Calculated properties

zirconium sulfide Zr2S (P6_3/mmc) by GGA-PBEsol => D(E) averaged from about 0.2 eV below to about 0.2 eV above E_F 0.435 states/eV per atom
intermetallic Nb3Mo2Ru (Cmmm), +1.5% (001) biaxial strain, out-of-plane dimension fixed by r²SCAN => mean NN distance 2.789 Å, shortest center-to-vertex distance in the Ru coordination polyhedron 2.792 Å, longest Ru–neighbour distance in the first coordination sphere 2.811 Å
FeGe2F6 (P-1) by LDA+U => maximum atom-resolved spin moment 3.637 μ_B
Al5PSb4 (I-4), at a pressure of 3 GPa by r²SCAN => calculated energy band gap 1.42 eV
intermetallic Ag2Cu4Pt (Imm2) by r²SCAN => volume per atom 13.8 Å^3/atom
magnesium hafnium titanium nitride Mg2HfTiN4 (P1) by GGA-PBEsol (remark: doubtful: the cells may differ in a second way, such as a distortion that only some of them made, so their differences needn't come from the stated change) => hole effective mass (harmonic mean over directions) 1.488 m_e, energy per atom referenced to the P2/m atomic arrangement -4.972 meV/atom
As4CaCu4MgSr2 (C2/m) by BEEF-vdW (remark: doubtful: it includes the strain energy of another functional's geometry) => ΔE_f -0.66 eV atom⁻¹
Pt3Co5Pd2 (P3m1) by PBEsol+DMFT => maximum long-time d-shell magnetic moment in the paramagnetic phase 1.814 μ_B, max. instantaneous d moment 1.976 μ_B